Relaxed structures from a DFT study of the gas-phase protolysis MnCp2 + CH3SH → Mn(CH3S)Cp + CpH

They can include metastable forms and fragments. Learned potentials proposed many of the starting structures.

A free molecule (6 C, 8 H, 1 Mn and 1 S atoms, sextet), relaxed in ωB97X-D3(BJ):
16
pbc="F F F"
Mn 0.565 0.369 -0.29
C 2.459 -0.257 2.183
H 3.415 -0.183 2.72
H 2.245 -1.322 2.015
H 1.675 0.171 2.825
S 2.62 0.657 0.614
C -0.844 0.006 -2.129
H -0.458 -0.043 -3.148
C -1.009 -1.096 -1.243
H -0.765 -2.136 -1.462
C -1.56 -0.603 -0.026
H -1.819 -1.202 0.849
C -1.744 0.802 -0.162
H -2.162 1.471 0.591
C -1.299 1.179 -1.46
H -1.321 2.187 -1.878

The products' complex (11 C, 14 H, 1 Mn and 1 S atoms, sextet), relaxed in ωB97X-D3(BJ):
27
pbc="F F F"
Mn -0.008 -0.299 0.033
C 1.226 -1.958 1.331
H 0.836 -2.331 2.279
C 2.035 -0.799 1.16
H 2.401 -0.149 1.957
C 2.323 -0.668 -0.229
H 2.96 0.093 -0.683
C 1.677 -1.736 -0.915
H 1.714 -1.926 -1.989
C 1.009 -2.536 0.053
H 0.414 -3.426 -0.154
C -0.813 2.011 -1.72
H -1.342 1.754 -2.639
C 0.515 1.865 -1.487
H 1.257 1.489 -2.193
C 0.809 2.321 -0.107
H 1.8 2.323 0.35
C -0.343 2.739 0.47
H -0.454 3.131 1.483
C -1.469 2.626 -0.517
H -1.858 3.631 -0.771
C -2.476 -2.164 0.935
H -1.884 -2.296 1.851
H -3.535 -2.326 1.181
H -2.171 -2.927 0.204
S -2.294 -0.489 0.254
H -2.328 2.046 -0.138
